Simulation summary

We ran LDA on the (010) surface plane of monoclinic PdNi₃ in No. 12 (t_film = 6.4 Å) (remark: doubtful: it includes the strain energy of another functional's geometry) and found that its surface energy per unit area is 2.86 J/m². We ran HSE06 on the (010) surface plane of monoclinic Sr₄Ca₃Au₂ in No. 12 (t_film = 6.2 Å) (remark: doubtful: it includes the strain energy of another functional's geometry) and found that its surface energy per unit area is 0.47 J/m². We ran HISS on the (110) surface of ZrRuSb in F-43m (6.6 Å film) (remark: doubtful: it includes the strain energy of another functional's geometry) and found that its surface energy per unit area is 1.52 J/m². When the (101̄0) surface plane of trigonal SrZnO₂ in No. 152 (t_film = 16.3 Å) is calculated with HSE06, the surface energy per unit area is 0.96 J/m². When the (10-10) surface of TaMo2N3 in P-31m (4.3 Å film) is calculated with HSEsol (remark: doubtful: it includes the strain energy of another functional's geometry), the surface energy per unit area is 3.07 J/m². We ran PBEsol on the (001) surface plane of monoclinic TaV₂N in No. 12 (t_film = 8.4 Å) and found that its surface energy per unit area is 3.81 J/m². We ran MACE-MPA-0 (machine-learned potential) on the (100) surface plane of orthorhombic SrCuO₂ (t_film = 7.2 Å) and found that its surface energy per unit area is 0.77 J/m². We ran HSE06 on the (010) surface of TaNb3Mo in P-1 (10.3 Å film) (remark: doubtful: it includes the strain energy of another functional's geometry) and found that its surface energy per unit area is 2.57 J/m². When the (112̄0) surface plane of trigonal Mg₂NiO₃ in No. 164 (t_film = 4.5 Å) is calculated with HSE06 (remark: doubtful: the run may have ended in a false, metastable or unconverged electronic or spin state), the surface energy per unit area is 2.55 J/m². When the (010) surface of Fe3Pt2Ni in C2/m (7.9 Å film) is calculated with HSE12s (remark: doubtful: it includes the strain energy of another functional's geometry), the surface energy per unit area is 1.86 J/m². We ran PBEsol on the (010) surface plane of monoclinic CaGa₄ in No. 12 (t_film = 6.1 Å) and found that its surface energy per unit area is 0.92 J/m². We ran PBEsol on the (101̄0) surface plane of hexagonal La₃CrAl₃Ge₂ in No. 189 (t_film = 18.6 Å) and found that its surface energy per unit area is 1.21 J/m². We ran HISS+SOC on the (110) surface plane of monoclinic YAgSnTe₃ in No. 11 (t_film = 7.6 Å) (remark: doubtful: it includes the strain energy of another functional's geometry) and found that its surface energy per unit area is 0.27 J/m². We ran r2SCAN on the (101) surface of ScAgTe2 in P-421m (15.1 Å film) and found that its surface energy per unit area is 0.47 J/m². When the (112̄0) surface plane of rhombohedral Ba₂CaBiO₆ in No. 148 (t_film = 9.2 Å) is calculated with r2SCAN, the surface energy per unit area is 0.93 J/m². We ran PBEsol on the (110) surface plane of tetragonal Nb₄N₅ in No. 87 (t_film = 19.3 Å) and found that its surface energy per unit area is 2.47 J/m². When the (110) surface plane of tetragonal MoNiAu₂ in No. 99 (t_film = 5.8 Å) is calculated with HSE06 (remark: doubtful: it includes the strain energy of another functional's geometry), the surface energy per unit area is 1.64 J/m². When the (001) surface plane of monoclinic KAlS₂ in No. 15 (t_film = 7.6 Å) is calculated with HSE06, the surface energy per unit area is 0.53 J/m². When the (100) surface plane of monoclinic Sr₂PtZn in No. 11 (t_film = 17.3 Å) is calculated with r²SCAN+SOC, the surface energy per unit area is 0.57 J/m². When the (010) surface plane of monoclinic MgLa₂PtO₆ in No. 14 (t_film = 8.5 Å) is calculated with r²SCAN+D3(BJ)-ATM, the surface energy per unit area is 1.79 J/m². We ran PET-OMat-S (machine-learned potential) on the (001) surface of TaNb2W2Si10 in Fmmm (11.4 Å film) and found that its surface energy per unit area is 2.06 J/m². We ran r2SCAN on the (11-20) surface of MoSiC2 in R3m (6.2 Å film) and found that its surface energy per unit area is 1.97 J/m². We ran GAM on the (100) surface plane of monoclinic Mg₄CuIn in No. 15 (t_film = 7.6 Å) (remark: doubtful: it includes the strain energy of another functional's geometry) and found that its surface energy per unit area is 1.09 J/m². When the (112̄0) surface plane of hexagonal PtAu₃ in No. 187 (t_film = 4.2 Å) is calculated with LDA (remark: doubtful: it includes the strain energy of another functional's geometry), the surface energy per unit area is 2.01 J/m². When the (010) surface of K2Ti2O5 in C2/m (3.8 Å film) is calculated with r²SCAN+D3(BJ)-ATM (remark: doubtful: it includes the strain energy of another functional's geometry), the surface energy per unit area is 0.64 J/m². When the (112̄0) surface plane of trigonal Ni₂CuIn₂ in No. 156 (t_film = 8.4 Å) is calculated with LDA (remark: doubtful: it includes the strain energy of another functional's geometry), the surface energy per unit area is 1.34 J/m². We ran r2SCAN on the (100) surface plane of tetragonal Ca₂BeN₂ in No. 139 (t_film = 7.0 Å) and found that its surface energy per unit area is 1.51 J/m². When the (112̄0) surface plane of rhombohedral Cd₂HgO₃ in No. 166 (t_film = 5.1 Å) is calculated with vdW-DF2, the surface energy per unit area is 0.88 J/m². When the (100) surface plane of orthorhombic CrIr in No. 51 (t_film = 8.3 Å) is calculated with PBEsol, the surface energy per unit area is 2.89 J/m². We ran OFR2 on the (001) surface plane of orthorhombic V₁₁Ir in No. 71 (t_film = 12.5 Å) (remark: doubtful: it includes the strain energy of another functional's geometry) and found that its surface energy per unit area is 2.91 J/m². When the (001) surface of Pd4Te in P-421c (14.4 Å film) is calculated with HSE06 (remark: doubtful: it includes the strain energy of another functional's geometry), the surface energy per unit area is 1.20 J/m². We ran r2SCAN on the (100) surface plane of tetragonal BaMg₂AuSi in No. 107 (t_film = 4.5 Å) and found that its surface energy per unit area is 0.85 J/m².